Calculated properties

* isolated Ag atom on substrate-free 1T-TiS$_2$ single layer with a cross-layer S vacancy pair on nearest-neighbour top and bottom sites: r2SCAN+rVV10 (remark: this method missed its lab check; the empty opening is metastable) E$_{ads}$ at the most favorable site, referenced to the isolated atom, positive for binding 2.45 eV, energy at the top of the pass-through barrier, relative to the atom far from the sheet -1.25 eV, adsorption energy at the most stable site relative to bulk Ag, negative if more stable than the bulk 0.71 eV, E$_{TS}$ for penetration vs. bulk Ag 1.91 eV, ΔE at the most stable site, relative to an adatom on the defect-free sheet -0.29 eV, energy at the through-sheet saddle point with respect to an adatom on the defect-free sheet 0.91 eV
* one Co adatom on free-standing graphene with a ring vacancy, i.e. six atoms of one hexagon missing: RPBE on r2SCAN+rVV10 geometries (remark: the same calculation in r2SCAN+rVV10 missed its lab check) E$_{ads}$ at the most favorable site, referenced to the isolated atom, positive for binding 6.08 eV, ΔE at the most stable site, relative to an adatom on the defect-free sheet -5.94 eV